DFT results

Calculations on orthorhombic La4O2Se3S (Pmc21) with vdW-DF-cx (remark: doubtful: it includes the strain energy of another functional's geometry) yield a formation energy referenced to the Pnma phases of La2OS2 and La2OSe2 of 10.24 meV atom⁻¹.
With vdW-DF-cx, we obtain for La8O4SeS7 (Pm) (remark: doubtful: it includes the strain energy of another functional's geometry) a formation energy referenced to the Pnma phases of La2OS2 and La2OSe2 of -5.573 meV atom⁻¹.